{"compound": "LaAsS", "space_group": "Pnma", "method": "r2SCANh", "volume [Å³ per atom]": 24.2}
{"compound": "orthorhombic CaPa3N4", "space_group": "Cmmm", "system": "no spin", "method": "r2SCAN", "volume [Å³ per atom]": 15.0}